DFT results

formula & space group & system & method & unpaired electron count at charge +1 & unpaired electron count at charge 0 & unpaired electron count at charge -1 \\
\hline
C$_4$H$_4$BrN$_2$NaO$_3$ & C2/c, #15 & H-site vacancy (V$_\text{H}$), crystallographic site 8f, atomic coordinates (0.21, 0.04, 0.23) & r2SCAN+rVV10 with HSE06 band edges & 0.00 & 1 & 0.00 \\